Relaxed structures from a DFT study of Al on In's site at the In core of the 30° Shockley partial in InP (F-43m)

They can include metastable forms and reference structures, such as a clean host or a free molecule. Learned potentials proposed many of the starting structures, and made any amorphous part.

The defect in the dipole's cell (AlIn287P288, charge +2), relaxed in r2SCAN:
576
Lattice="22.3452 -20.4671 0.9988 21.172 20.4671 -0.9253 0 0 16.707" pbc="T T T"
P 13.005 9.788 -0.403
In 27.545 7.233 -0.253
P 27.515 9.782 -0.254
In 15.433 10.63 -0.276
In 29.916 10.627 -0.329
P 15.463 13.197 -0.254
In 17.969 3.84 -0.151
P 17.894 6.392 -0.225
P 25.146 6.378 -0.188
In 20.312 7.231 -0.189
P 20.283 9.786 -0.208
In 22.696 10.632 -0.204
P 22.698 13.188 -0.168
In 17.89 14.041 -0.177
In 25.104 14.038 -0.201
P 22.826 2.973 -0.096
In 25.229 3.826 -0.118
P 17.959 16.605 -0.085
P 25.129 16.593 -0.12
In 20.388 17.471 -0.063
In 15.86 0.444 0.038
In 22.953 0.421 0.041
P 13.523 -0.479 0.141
In 20.707 -2.977 0.176
In 28.002 -2.992 0.245
In 13.549 -3.033 0.294
P 30.525 -7.232 0.397
P 32.962 -3.75 0.374
In 11.177 -6.566 0.483
In 32.943 -6.345 0.488
P 11.227 -4.051 0.494
P 8.742 -7.297 0.624
In 6.347 -3.007 0.736
In 35.405 -2.998 0.809
P 6.39 -0.444 0.87
In 4.057 0.469 0.988
P 42.943 -0.436 1.098
P 35.691 -0.424 1.185
In 40.556 0.437 1.164
P 4.404 3.004 1.24
In 6.859 3.831 1.303
P 6.92 6.388 1.421
In 35.95 3.946 1.498
P 35.974 6.474 1.543
P 9.974 -0.637 1.63
In 33.542 0.728 1.642
In 9.359 7.2 1.619
P 11.893 2.922 1.718
In 31.159 7.256 1.735
P 31.142 9.802 1.747
In 11.794 10.66 1.667
P 33.502 3.216 1.829
In 14.303 3.826 1.847
P 14.244 6.384 1.766
P 28.761 6.407 1.835
P 16.652 9.79 1.823
In 26.308 10.633 1.84
In 28.836 3.862 1.898
P 21.524 6.381 1.907
In 16.668 7.23 1.853
In 23.931 7.231 1.896
P 23.902 9.784 1.883
In 19.073 10.633 1.879
P 19.091 13.193 1.912
P 26.305 13.186 1.873
In 21.508 14.045 1.93
P 19.187 2.98 1.958
P 26.454 2.979 1.98
In 21.597 3.828 1.976
P 21.565 16.604 2.02
In 23.978 17.47 1.995
P 24.2 -0.433 2.129
P 31.389 -0.425 2.099
In 12.244 0.411 2.144
In 19.35 0.431 2.14
In 26.594 0.429 2.105
In 21.944 -16.61 2.24
P 16.95 -0.424 2.188
P 19.529 -17.473 2.283
P 22.007 -14.053 2.33
In 24.426 -13.204 2.338
In 22 -6.384 2.342
P 21.938 -3.828 2.269
In 17.103 -2.977 2.301
In 24.35 -2.986 2.28
In 17.218 -13.17 2.386
P 17.204 -10.624 2.421
P 24.448 -10.644 2.372
In 19.616 -9.78 2.373
In 26.869 -9.802 2.42
P 19.588 -7.227 2.358
P 26.864 -7.237 2.39
In 14.753 -6.401 2.446
P 14.71 -3.846 2.408
P 29.254 -3.823 2.369
In 31.681 -2.987 2.427
In 29.285 -6.395 2.467
In 9.962 -3.102 2.475
P 31.725 -10.688 2.565
In 12.375 -9.815 2.564
P 12.357 -7.269 2.608
P 34.16 -7.224 2.605
In 7.534 -6.438 2.715
In 36.593 -6.406 2.821
P 7.56 -3.887 2.773
In 7.822 0.429 2.8
P 36.641 -3.829 2.905
In 39.094 -3.006 3.002
P 2.967 -0.438 3.096
P 39.294 -0.443 3.22
In 0.583 0.44 3.153
In 36.942 0.49 3.295
P 8.134 2.929 3.376
P 37.106 3.028 3.554
In 10.593 3.723 3.746
P 10.584 6.308 3.73
In 34.75 7.245 3.656
Al 32.331 3.954 3.814
P 32.357 6.324 3.793
In 13.001 7.209 3.837
P 13.005 9.786 3.775
In 29.926 10.657 3.83
In 27.543 7.251 3.924
P 27.523 9.801 3.92
In 15.429 10.637 3.9
P 15.452 13.208 3.921
P 15.529 2.973 3.973
P 30.137 3.073 3.977
In 17.955 3.821 4.031
In 25.215 3.834 4.047
P 17.888 6.378 3.954
P 25.148 6.386 3.984
In 20.306 7.226 3.99
P 20.286 9.784 3.969
In 22.699 10.636 3.975
P 22.714 13.196 4.009
In 17.881 14.043 3.999
In 25.124 14.054 3.975
P 22.821 2.974 4.071
P 17.938 16.606 4.091
P 25.189 16.615 4.055
In 20.365 17.465 4.113
P 20.587 -0.435 4.213
P 27.809 -0.421 4.219
In 15.663 0.428 4.239
In 22.977 0.424 4.199
In 30.162 0.52 4.155
P 23.127 -17.471 4.328
In 25.552 -16.611 4.336
In 18.354 -16.595 4.382
P 25.626 -14.054 4.431
In 20.809 -13.191 4.424
P 23.217 -7.229 4.438
In 18.374 -6.395 4.448
P 18.319 -3.84 4.381
P 25.587 -3.826 4.387
In 20.72 -2.987 4.35
In 28.006 -2.981 4.433
P 13.223 -0.434 4.369
P 18.394 -14.041 4.465
In 28.053 -13.213 4.501
P 20.818 -10.634 4.459
P 28.087 -10.649 4.519
In 15.99 -9.807 4.521
In 23.235 -9.788 4.456
P 15.97 -7.255 4.516
In 25.636 -6.389 4.467
In 13.477 -2.984 4.474
P 13.586 -10.681 4.616
In 30.514 -9.81 4.634
P 30.524 -7.231 4.577
P 32.968 -3.762 4.575
In 11.114 -6.356 4.668
In 32.946 -6.359 4.673
P 11.059 -3.767 4.686
P 8.735 -7.26 4.794
In 6.435 -3 4.904
In 35.413 -2.994 4.997
P 6.734 -0.44 4.994
In 4.289 0.428 5.131
P 42.857 -0.439 5.273
In 40.474 0.442 5.339
P 35.679 -0.418 5.36
P 4.442 2.982 5.407
In 6.883 3.815 5.461
P 6.931 6.378 5.584
In 35.947 3.941 5.655
P 35.972 6.471 5.737
In 33.517 0.723 5.83
P 33.487 3.22 5.762
In 9.363 7.2 5.788
In 11.795 10.66 5.846
P 11.842 2.888 5.926
P 14.231 6.361 5.948
In 31.151 7.261 5.87
P 31.138 9.806 5.893
In 14.275 3.795 6.036
In 28.816 3.866 6.049
P 28.754 6.41 6.006
In 16.657 7.219 6.028
P 16.648 9.783 5.995
In 26.307 10.627 6.018
P 19.195 2.978 6.132
P 26.436 2.977 6.131
P 21.527 6.379 6.083
In 23.934 7.227 6.074
P 23.902 9.78 6.06
In 19.07 10.629 6.053
P 19.092 13.191 6.082
P 26.299 13.178 6.056
In 21.509 14.046 6.101
In 21.604 3.826 6.151
P 21.57 16.606 6.182
In 23.982 17.479 6.151
P 16.972 -0.434 6.284
P 24.165 -0.44 6.307
P 31.37 -0.43 6.275
In 19.366 0.429 6.275
In 26.549 0.428 6.282
In 21.926 -16.608 6.421
P 19.507 -17.473 6.464
P 21.998 -14.052 6.507
In 24.416 -13.197 6.517
P 24.444 -10.64 6.548
P 19.583 -7.229 6.542
In 21.995 -6.388 6.522
P 14.711 -3.856 6.533
P 21.931 -3.833 6.452
In 17.102 -2.985 6.456
In 24.341 -2.991 6.46
In 17.213 -13.17 6.568
P 17.201 -10.624 6.607
In 19.613 -9.782 6.553
In 26.867 -9.801 6.599
P 26.861 -7.238 6.568
In 14.758 -6.409 6.602
In 29.283 -6.396 6.649
P 29.249 -3.823 6.553
In 31.678 -2.99 6.625
In 12.105 0.404 6.565
P 31.727 -10.69 6.739
In 12.373 -9.823 6.695
P 12.36 -7.278 6.693
P 34.16 -7.227 6.788
In 7.529 -6.453 6.903
In 9.927 -3.101 6.915
In 36.589 -6.395 7.004
P 7.529 -3.907 6.995
P 36.631 -3.821 7.098
In 39.083 -2.999 7.184
P 2.99 -0.425 7.18
In 7.681 0.446 7.227
In 0.595 0.439 7.262
P 39.259 -0.437 7.412
In 36.887 0.471 7.543
P 8.089 2.965 7.578
P 9.932 -0.628 7.74
P 37.062 3.02 7.732
In 34.766 7.308 7.846
In 10.561 3.742 7.943
P 10.575 6.322 7.909
In 32.326 3.959 7.973
P 32.353 6.489 7.965
In 12.997 7.212 8.014
P 13.006 9.787 7.953
In 29.917 10.625 7.999
P 15.559 2.977 8.146
P 29.987 3.008 8.146
P 17.896 6.391 8.128
In 27.544 7.232 8.11
P 20.284 9.786 8.145
P 27.515 9.781 8.098
In 15.431 10.635 8.073
P 15.461 13.204 8.09
P 22.823 2.971 8.25
In 17.971 3.839 8.203
In 25.226 3.824 8.227
P 25.145 6.376 8.163
In 20.313 7.23 8.166
In 22.697 10.631 8.152
P 22.698 13.188 8.186
In 17.889 14.044 8.171
In 25.104 14.038 8.153
P 25.128 16.592 8.233
In 30.1 0.47 8.324
P 17.957 16.606 8.257
In 20.385 17.473 8.284
P 20.546 -0.427 8.398
P 27.744 -0.448 8.375
In 15.862 0.444 8.392
In 22.95 0.419 8.386
P 23.132 -17.474 8.493
In 25.559 -16.615 8.494
In 20.705 -2.979 8.527
P 13.524 -0.479 8.494
In 18.313 -16.605 8.56
P 18.386 -14.051 8.644
P 25.628 -14.058 8.596
In 20.8 -13.199 8.603
P 20.814 -10.643 8.636
In 23.229 -9.798 8.636
P 23.211 -7.241 8.614
In 18.366 -6.381 8.628
In 25.627 -6.402 8.645
P 18.298 -3.826 8.56
P 25.569 -3.844 8.563
In 13.55 -3.033 8.646
In 27.982 -2.995 8.615
In 28.059 -13.227 8.667
P 28.088 -10.66 8.693
In 15.988 -9.78 8.702
P 15.957 -7.228 8.698
P 13.576 -10.612 8.797
In 30.514 -9.815 8.81
P 30.524 -7.237 8.755
In 11.178 -6.566 8.834
P 11.228 -4.052 8.845
P 32.977 -3.761 8.758
In 32.944 -6.35 8.852
P 8.743 -7.299 8.965
In 6.347 -3.008 9.089
In 35.417 -2.932 9.193
P 6.389 -0.445 9.221
In 4.056 0.468 9.338
P 42.929 -0.432 9.43
In 40.534 0.433 9.487
P 35.586 -0.385 9.576
P 4.403 3.002 9.594
In 6.858 3.83 9.657
P 6.919 6.387 9.775
In 35.917 3.907 9.864
P 35.971 6.449 9.907
P 9.974 -0.638 9.984
P 33.513 3.134 10.031
In 9.358 7.199 9.973
In 11.793 10.661 10.024
P 11.894 2.922 10.072
P 14.245 6.383 10.12
In 31.14 7.302 10.071
P 31.134 9.84 10.086
In 14.305 3.826 10.201
P 28.762 6.394 10.191
In 16.668 7.231 10.205
P 16.652 9.791 10.172
P 23.906 9.781 10.237
In 19.073 10.634 10.231
In 26.312 10.631 10.195
P 26.306 13.185 10.226
P 19.192 2.98 10.312
P 26.428 2.97 10.326
In 21.604 3.825 10.33
In 28.816 3.841 10.27
P 21.528 6.379 10.261
In 23.937 7.226 10.254
P 19.09 13.195 10.263
In 21.506 14.047 10.282
In 23.976 17.471 10.346
P 31.26 -0.46 10.384
P 21.562 16.606 10.368
P 16.956 -0.422 10.542
P 24.169 -0.443 10.483
In 12.245 0.41 10.497
In 19.357 0.431 10.495
In 26.558 0.418 10.465
P 19.506 -17.477 10.628
In 21.924 -16.616 10.589
P 21.926 -3.836 10.622
In 24.336 -2.995 10.635
P 22 -14.06 10.681
In 17.204 -13.178 10.745
In 24.419 -13.212 10.691
P 24.44 -10.653 10.725
In 19.612 -9.786 10.727
P 26.851 -7.253 10.744
P 19.583 -7.233 10.711
In 21.994 -6.39 10.696
P 29.226 -3.849 10.727
In 17.106 -2.974 10.654
In 33.497 0.672 10.684
P 17.202 -10.629 10.776
In 26.862 -9.814 10.773
In 14.755 -6.395 10.8
In 29.271 -6.41 10.823
P 14.712 -3.841 10.761
In 9.963 -3.103 10.828
In 31.639 -2.969 10.772
P 31.725 -10.69 10.919
In 12.376 -9.805 10.919
P 12.359 -7.26 10.96
P 34.162 -7.226 10.964
In 7.537 -6.443 11.063
P 7.56 -3.891 11.125
In 36.595 -6.404 11.171
In 7.82 0.427 11.154
P 36.658 -3.839 11.256
In 39.106 -3.007 11.354
P 2.962 -0.436 11.442
In 0.574 0.439 11.491
P 39.354 -0.455 11.564
In 36.972 0.388 11.649
P 8.133 2.927 11.729
P 37.09 2.966 11.906
In 34.776 7.287 12.011
In 10.592 3.722 12.099
P 10.583 6.307 12.084
P 13.005 9.784 12.13
In 32.377 3.991 12.174
P 32.352 6.515 12.153
In 13 7.208 12.191
In 29.925 10.663 12.188
P 15.532 2.974 12.326
P 30.042 2.968 12.336
P 17.889 6.379 12.306
P 25.154 6.382 12.341
In 20.308 7.226 12.343
In 27.554 7.244 12.282
P 20.286 9.785 12.321
P 27.526 9.796 12.275
In 15.43 10.632 12.252
In 22.701 10.636 12.328
P 15.456 13.199 12.27
In 25.124 14.055 12.328
P 22.823 2.973 12.43
In 17.959 3.822 12.385
In 25.22 3.828 12.41
P 22.714 13.197 12.361
In 17.882 14.039 12.354
P 17.944 16.6 12.447
P 25.187 16.616 12.408
In 30.124 0.394 12.515
In 20.367 17.465 12.467
P 27.742 -0.454 12.58
P 20.59 -0.433 12.574
In 15.666 0.429 12.592
In 22.982 0.423 12.567
P 23.117 -17.471 12.676
In 18.314 -16.616 12.733
In 25.544 -16.613 12.687
P 18.321 -3.834 12.736
P 25.561 -3.849 12.741
In 20.722 -2.984 12.706
P 13.226 -0.431 12.722
P 18.389 -14.058 12.817
P 25.624 -14.056 12.784
In 20.8 -13.201 12.776
P 20.812 -10.644 12.813
In 23.227 -9.799 12.81
P 23.206 -7.241 12.791
In 18.381 -6.387 12.803
In 25.624 -6.406 12.821
In 13.478 -2.981 12.828
In 27.974 -3.001 12.786
In 28.051 -13.214 12.854
P 28.088 -10.65 12.873
In 16.006 -9.786 12.875
P 15.978 -7.239 12.87
P 30.53 -7.23 12.927
P 32.987 -3.735 12.908
P 13.605 -10.644 12.971
In 30.516 -9.807 12.987
In 11.115 -6.351 13.022
In 32.947 -6.327 13.019
P 11.059 -3.762 13.04
P 8.735 -7.255 13.149
In 6.435 -3.004 13.257
P 6.728 -0.443 13.347
In 35.454 -2.979 13.352
In 4.282 0.427 13.483
In 33.597 0.667 13.494
P 42.882 -0.442 13.627
In 40.504 0.437 13.689
P 35.839 -0.47 13.786
P 4.439 2.982 13.758
In 6.88 3.814 13.814
P 6.93 6.377 13.937
In 35.955 3.918 14.011
P 35.984 6.458 14.082
In 9.362 7.2 14.141
P 33.573 3.11 14.247
In 11.792 10.665 14.196
P 11.842 2.887 14.279
P 14.231 6.36 14.301
In 31.14 7.303 14.256
P 16.648 9.782 14.349
P 31.134 9.841 14.268
In 14.275 3.795 14.389
In 28.821 3.84 14.399
P 21.528 6.38 14.437
P 28.763 6.394 14.365
In 16.657 7.218 14.381
In 23.937 7.226 14.427
P 23.904 9.78 14.413
In 19.07 10.628 14.407
In 26.309 10.627 14.37
P 19.092 13.19 14.438
P 26.299 13.179 14.409
P 19.198 2.981 14.488
P 26.433 2.972 14.505
In 21.608 3.826 14.509
In 21.508 14.046 14.454
P 21.569 16.606 14.538
In 23.982 17.479 14.506
P 16.974 -0.431 14.64
P 31.495 -0.377 14.594
In 19.368 0.431 14.633
P 24.174 -0.44 14.679
In 26.563 0.421 14.659
P 19.502 -17.474 14.814
In 21.919 -16.61 14.772
P 21.93 -3.833 14.809
In 17.105 -2.982 14.811
In 24.341 -2.992 14.816
P 21.999 -14.054 14.859
In 17.216 -13.172 14.917
In 24.416 -13.198 14.869
P 24.444 -10.64 14.901
In 19.617 -9.782 14.907
P 19.585 -7.229 14.896
P 26.864 -7.238 14.92
In 21.996 -6.388 14.877
P 14.712 -3.85 14.888
P 29.258 -3.821 14.892
In 31.671 -2.917 14.925
In 12.105 0.403 14.918
P 17.207 -10.624 14.96
In 12.376 -9.81 15.049
In 26.867 -9.801 14.952
P 12.361 -7.267 15.049
In 14.76 -6.402 14.956
In 29.287 -6.389 14.993
P 31.726 -10.689 15.093
P 34.16 -7.222 15.134
In 7.53 -6.456 15.262
P 7.529 -3.909 15.35
In 9.927 -3.101 15.269
In 36.597 -6.417 15.358
P 36.656 -3.852 15.449
In 39.097 -3.001 15.542
P 2.993 -0.425 15.539
In 0.598 0.44 15.624
In 7.678 0.445 15.58
P 39.343 -0.447 15.788
In 36.987 0.476 15.85
P 8.088 2.964 15.93
P 9.931 -0.628 16.093
P 37.091 3.021 16.1
In 34.773 7.312 16.173
In 10.56 3.742 16.295
In 32.366 3.945 16.33
P 10.574 6.322 16.262
P 32.367 6.478 16.326
In 12.996 7.213 16.366
P 15.557 2.978 16.499
P 30.02 3.008 16.51
In 30.195 0.465 16.623
P 27.822 -0.438 16.744
P 23.133 -17.472 16.844
In 25.56 -16.614 16.846
P 20.549 -0.425 16.757
In 18.335 -16.6 16.923
P 25.63 -14.056 16.95
P 18.301 -3.824 16.915
P 25.584 -3.834 16.916
P 18.397 -14.047 16.996
In 20.809 -13.194 16.956
In 28.06 -13.224 17.021
P 28.089 -10.657 17.047
P 20.82 -10.638 16.991
In 23.235 -9.792 16.989
P 23.219 -7.234 16.969
In 18.368 -6.379 16.981
In 25.636 -6.394 16.996
P 13.579 -10.61 17.146
In 15.992 -9.778 17.051
P 15.959 -7.226 17.051
In 30.515 -9.811 17.162
